Q: What does r2SCAN ΔSCF give for an O atom (of a hydroxyl; neighbours Zn at 2.02 Å (which has 4 O), In at 2.12 Å (5 O); H at 0.978 Å; 0.98 Å from the defect) at interstitial H (charge +1; as a hydroxyl; nearest metals Zn at 2.4 Å, In at 2.4 Å, Zn at 2.6 Å, Ga at 2.7 Å and Zn at 2.9 Å) in amorphous In-Ga-Zn-O (In:Ga:Zn = 2:2:1) (remark: a learned potential made the glass; without the cell's charged background, about 0.2 eV higher per unit of positive charge)?
A: The E$_B$(O 1s) − ⟨E$_B$(O 1s, defect-free film)⟩ is 1.35 eV.

Task: estimate the GGA-PBEsol result for the band of the Si-H stretch of SiH3 bonded to Si (the higher in wavenumber of 2 such; one mode per cell) at the reacting site after the step SiH4(g) → SiH3* + H* (at an atom of a step's edge and the lower terrace's nearest (bare Si and bare C); with very narrow terraces) on otherwise H-covered 4H-SiC(000-1) with bilayer steps (2.6 nm² cell) (remark: the product may have lower forms).
Answer: harmonic normal-mode frequency 2125 cm^-1

Q: What does rev-vdW-DF2 give for the reaction W(CH3C(CH2)(CH3)N)((CH3)3CN)(N(CH3)2)2* → W((CH3)3CN)(N(CH3)2)2* + CH3C(CH2)(CH3)N* on W(110) (remark: this method puts whole depositions too far uphill)?
A: The ΔE$_r$ (each adsorbed species calculated separately) is -1.34 eV.

Task: estimate the ωB97M-V/SMD//B3LYP-D4 result for INT2 for aqueous H$_2$SO$_4$-assisted Si–N hydrolysis of the Si3N4 model cluster Si(NH$_2$)$_2$(OH)-NHSiH$_3$ (3 further explicit waters, etchant at 1 mol/L, its parts already together, associative path; at this point: adduct).
Answer: Wiberg bond order (WBO) of the silicon–nitrogen bond to the leaving group 0.77, q$_{IAO}$(central Si) 1.79 e and IAO atomic charge on the departing N atom -1.20 e

Q: What does HSE06 on r2SCAN geometries give for aluminum-doped R3m InGaZnO$_4$ with a dopant concentration of 3.1×10²¹ cm⁻³ (25% of the zinc sites) (crystal with Ga and Zn in separate layers, periodic array of neutral dopants, at the undoped r2SCAN lattice, no spin-orbit coupling) (remark: not checked against measurements; the valence band edge is ill-defined)?
A: The energy shift upon doping of the lowest component of the split valence band maximum is -0.805 eV, the spectral weight of the lowest sublevel of the split valence band edge is 17 %, the valence band edge shift due to doping (second split component from the bottom) is -0.630 eV, the Bloch spectral weight of the second level of the split VBM in order of increasing energy is 14 %, the shift on doping of the third-lowest level into which the valence band edge splits is -0.302 eV and the spectral weight of the third-lowest level into which the valence band edge splits is 37 %.

Task: estimate the rev-vdW-DF2 result for Ti(C2H4)CpCl2 adsorbed on Al-terminated Al3Ti(110) (remark: this method missed its lab check; some starts fell apart, so it may be short-lived).
Answer: formation energy relative to Ti(s), CH$_4$(g), HCl(g) and H$_2$(g) 3.22 eV

Q: What does LAK on r2SCAN geometries give for an O atom (bonded to 2 In and 2 Zn; 3.39 Å from the defect) at an O vacancy (charge 0; the missing O was bonded to 3 In; nearest metals In at 1.8 Å, In at 1.9 Å, In at 2.3 Å, Ga at 3.2 Å and Zn at 3.6 Å) in InGaZnO$_4$ (amorphous, low density, 4.75 g/cm³) (remark: such values missed their lab check; a learned potential made the glass)?
A: The C_Q (e²qQ/h) of ¹⁷O is -2.71 MHz.

Task: estimate the PBEsol on HSE06 geometries result for As on Si's site next to a vacancy of Si in diamond cubic Si (Fd-3m) (charge 0, spin 1/2, about Cs symmetry, nucleus: Si with 4 Si at 2.36 Å, 3.82 Å from the atom with the most spin) (remark: the isotropic part lacks core polarization).
Answer: Si-29 contact hyperfine constant -21.0 MHz and anisotropic part b of the silicon-29 hyperfine interaction (where A∥ = a + 2b) -4.39 MHz

Q: What does HSE06-D3(BJ)//r2SCAN+rVV10 give for the reaction O-H* + O-Mo(NtBu)2(NMe2)* → (O)2Mo(NtBu)2* + HNMe2 (later ligand exchange; following O-H* + Mo(NtBu)2(NMe2)2 → O-Mo(NtBu)2(NMe2)* + HNMe2; the grafted Mo is bonded to one O of the surface) on amorphous SiO$_2$ surface with an OH density of 4.1 nm⁻² (1.45 nm² cell) (remark: not checked against measurements; may be largely strain; one patch of a glass that a learned potential made)?
A: The ΔE$_{rxn}$ (separated products) is 0.71 eV, the ΔE$_{rxn}$ (adsorbed products, before desorption) is 0.07 eV and the ΔE$_{des}$ of the gaseous product is 0.64 eV.

Q: What does B3LYP-D4/C-PCM give for the intermediate in the aqueous cleavage of the Si-O bond of SiH(OH)2-OSiH3 (a cluster model of hydrogen silsesquioxane) by OH⁻ (3 further explicit waters, etchant at 1 mol/L, associative path; at this point: adduct)?
A: The Si–O_LG distance (LG: leaving group) is 1.778 Å.

Task: estimate the rev-vdW-DF2 result for a cyclo[CH(SiI$_2$)CHCHCHCH] adsorbate on IrSi(011) with Si termination (axes b < a < c) (remark: this method missed its lab check; some starts fell apart, so it may be short-lived).
Answer: formation energy ΔE$_f$ with respect to gaseous HI, SiH$_4$, CH$_4$ and H$_2$ 1.10 eV

Task: estimate the r²SCAN result for an O atom (bonded to 2 In and 2 Zn at 2.00 to 2.33 Å) in a-In-Zn-O (cation ratio In:Zn = 1:2) (defect-free, quenched sample 1) (remark: such values missed their lab check; a learned potential made the glass).
Answer: C_Q (e²qQ/h) of ¹⁷O 2.38 MHz and quadrupolar asymmetry 0.73